[ωB97M-V//PBE0-D3(BJ)] the gas-phase reaction Ni(triaz)2 → Ni(triaz) + triaz, triaz: 1,3-diisopropyltriazenido (remark: not checked against measurements; a ground state's spin is unsure): bond-breaking enthalpy at 298 K = 331.9 kJ/mol, ΔGr at 298 K and 1 bar = 261 kJ/mol, ΔGr at 500 K and 1 bar = 212 kJ/mol, ΔGr at 700 K and 1 bar = 163 kJ/mol
[r2SCAN-D4//PBE0-D3(BJ)] the gas-phase reaction Mo(NtBu)2Me2 → Mo(NtBu)2Me + Me: bond-breaking enthalpy at 298 K = 278.6 kJ/mol
[ωB97M-V//PBE0-D3(BJ)] gas-phase reaction SnMe3Cl → SnMe3 + Cl: bond-breaking enthalpy at 298 K = 417.6 kJ/mol, ΔGr at 298 K and 1 bar = 378 kJ/mol, ΔGr at 500 K and 1 bar = 350 kJ/mol, ΔGr at 700 K and 1 bar = 322 kJ/mol
[PBE0-D3(BJ)] gas-phase reaction WCl5(NH2) → WCl4(NH2) + Cl: bond-breaking enthalpy at 298 K = 191.1 kJ/mol, ΔS(298 K, 1 bar) for the reaction = 141 J/(mol K)
[ωB97M(2)//PBE0-D3(BJ)] the gas-phase reaction Pt(C5Me5)Me3 → PtMe3 + C5Me5 (remark: not checked against measurements; far from the other functionals): bond-breaking enthalpy at 298 K = 356.0 kJ/mol
[ωB97M(2)//PBE0-D3(BJ)] gas-phase reaction BH2(NHtBu) → BH2 + NHtBu (remark: not checked against measurements): bond-breaking enthalpy at 298 K = 578.0 kJ/mol
[ωB97M(2)//PBE0-D3(BJ)] gas-phase reaction HfCl4(py) → HfCl4 + pyridine, py: pyridine (remark: not checked against measurements): bond-breaking enthalpy at 298 K = 100.8 kJ/mol
[PBE0-D3(BJ)] gas-phase reaction MoF5(OiPr) → MoF5 + OiPr (remark: not checked against measurements): bond-breaking enthalpy at 298 K = 265.2 kJ/mol, ΔS(298 K, 1 bar) for the reaction = 196 J/(mol K)
[PBE0-D3(BJ)] gas-phase reaction Hf(NMe2)3(OEt) → Hf(NMe2)3 + OEt (remark: not checked against measurements): bond-breaking enthalpy at 298 K = 480.7 kJ/mol, ΔS(298 K, 1 bar) for the reaction = 170 J/(mol K)
[CCSD(T)//PBE0-D3(BJ)] gas-phase reaction Al(SMe)3 → Al(SMe)2 + SMe (remark: not checked against measurements): bond-breaking enthalpy at 298 K = 367.3 kJ/mol
[ωB97M(2)//PBE0-D3(BJ)] gas-phase reaction Ta(SiH3)Cl4 → Ta(SiH3)Cl3 + Cl: bond-breaking enthalpy at 298 K = 378.1 kJ/mol
[CCSD(T)//PBE0-D3(BJ)] gas-phase reaction ReI(CO)5 → ReI(CO)4 + CO (remark: not checked against measurements): bond-breaking enthalpy at 298 K = 131.0 kJ/mol
[PBE0-D3(BJ)] gas-phase reaction SiF3(OiPr) → SiF2(OiPr) + F: bond-breaking enthalpy at 298 K = 656.3 kJ/mol, ΔS(298 K, 1 bar) for the reaction = 149 J/(mol K)
[r2SCAN-D4//PBE0-D3(BJ)] gas-phase reaction As(NEt2)3 → As(NEt2)2 + NEt2 (remark: not checked against measurements): bond-breaking enthalpy at 298 K = 200.7 kJ/mol
[ωB97M-V//PBE0-D3(BJ)] gas-phase reaction In(CH2tBu)Cl2 → InCl2 + CH2tBu (remark: not checked against measurements): bond-breaking enthalpy at 298 K = 262.3 kJ/mol, ΔGr at 298 K and 1 bar = 205 kJ/mol, ΔGr at 500 K and 1 bar = 163 kJ/mol, ΔGr at 700 K and 1 bar = 121 kJ/mol
[PBE0-D3(BJ)] gas-phase reaction Mg(SiMe3)2 → Mg(SiMe3) + SiMe3 (remark: not checked against measurements): bond-breaking enthalpy at 298 K = 208.5 kJ/mol, ΔS(298 K, 1 bar) for the reaction = 167 J/(mol K)